{"compound": "Li2ScHfN3", "space_group": "P21/c", "method": "r²SCAN", "shear modulus G [GPa]": 133, "Young's modulus (Y) [GPa]": 312}
{"compound": "hexagonal Hf12C8As5", "space_group": "P-6m2", "method": "r²SCAN", "shear modulus G [GPa]": 120, "Young's modulus (Y) [GPa]": 297}
{"compound": "trigonal Eu2HfN3", "space_group": "P-3m1", "method": "r²SCAN", "B0 [GPa]": 159}
{"compound": "BaY2S4", "space_group": "Pnma", "method": "r²SCAN+rVV10", "shear modulus G [GPa]": 35, "Young's modulus (Y) [GPa]": 90}
{"compound": "hexagonal Zr6Cu3P8", "space_group": "P-6m2", "method": "r²SCAN", "formation energy [eV/atom]": -1.09}
{"compound": "tetragonal Nb2RuPt", "space_group": "P4/mmm", "method": "r²SCAN", "magnetization M [μB per atom]": 0.00}
{"compound": "monoclinic InNHF", "space_group": "P2_1", "method": "HSE06+D3", "calculated minimum direct band gap [eV]": 2.76, "calculated Eg (with SOC) [eV]": 2.76, "ρ [g cm⁻³]": 5.63, "energy above the lowest-energy combination of other phases [meV atom⁻¹]": 39}
{"compound": "Ba4Mn2O7", "space_group": "Cmce", "method": "r²SCAN", "formation energy [eV/atom]": -2.68}
{"compound": "tetragonal IrPt3Si2", "space_group": "I-42d", "method": "r²SCAN", "magnetization M [μB per atom]": 0.00}
{"compound": "rhombohedral Hg26SiCS26", "space_group": "R3m", "method": "HSEsol", "formation energy [eV/atom]": -0.21}
{"compound": "orthorhombic Pb2HfS4", "space_group": "Pbam", "method": "r²SCAN+rVV10", "formation energy [eV/atom]": -1.14}
{"compound": "tetragonal TlGaTe2", "space_group": "I4/mcm", "method": "r²SCAN+rVV10", "B0 [GPa]": 29}
{"compound": "cubic Sc6Al2N", "space_group": "Fm-3m", "method": "r²SCAN", "ρ [g cm⁻³]": 3.22, "energy above the lowest-energy combination of other phases [meV atom⁻¹]": 50, "E_coh [eV/atom]": 4.76, "DOS at the Fermi level [per eV per atom]": 0.90}
{"compound": "trigonal La2Th", "space_group": "P-3m1", "method": "r²SCAN+rVV10", "mean atomic volume [Å3/atom]": 34.2}
{"compound": "hexagonal Ba2SiO4", "space_group": "P6_3", "method": "r²SCAN", "particle flatness (Wulff model)": 1}
{"compound": "trigonal Co3Pt7Ga2", "space_group": "P-3m1", "method": "r²SCAN", "maximum local magnetic moment [μB]": 2.08, "magnetization [T]": 0.00, "modulus of the electron spin polarization P(EF) [%]": 0.00, "magnetic energy difference ΔE = E_other − EFM (lowest-energy other order) [meV per magnetic atom]": -17}
{"compound": "tetragonal Sr5Ge3", "space_group": "I4/mcm", "method": "r²SCAN", "shear modulus G [GPa]": 23, "Young's modulus (Y) [GPa]": 55}
{"compound": "monoclinic Co3Pt", "space_group": "P2/c", "method": "r²SCAN", "ρ [g cm⁻³]": 12.78, "energy above the lowest-energy combination of other phases [meV atom⁻¹]": 95, "E_coh [eV/atom]": 4.99, "DOS at the Fermi level [per eV per atom]": 0.76}
{"compound": "tetragonal NaGd2Os5Si5", "space_group": "P4/nmm", "method": "r²SCAN", "ρ [g cm⁻³]": 10.45, "energy above the lowest-energy combination of other phases [meV atom⁻¹]": 17, "E_coh [eV/atom]": 6.24, "DOS at the Fermi level [per eV per atom]": 0.47}
{"compound": "monoclinic YNiZn11 (041) surface", "space_group": "C2/m", "system": "no spin", "method": "r²SCAN", "specific surface energy [J m-2]": 1.27}
{"compound": "orthorhombic Li2HgGeSe4", "space_group": "Pna2_1", "method": "HSE", "calculated minimum direct band gap [eV]": 2.28, "calculated Eg (with SOC) [eV]": 2.15, "experiment": "Li2HgGeSe4 (orthorhombic, Pmn21): band gap 2.27 eV"}
{"compound": "monoclinic Sr16Sn7TeO32", "space_group": "P2/m", "method": "r²SCANh", "mean atomic volume [Å3/atom]": 14.9}
{"compound": "tetragonal Be2SiO4 (110) surface", "space_group": "I-42d", "method": "r²SCAN", "specific surface energy [J m-2]": 1.14}
{"compound": "rhombohedral LaCdON", "space_group": "R-3m", "method": "r²SCAN", "r2SCAN electronic dielectric constant": 6.84}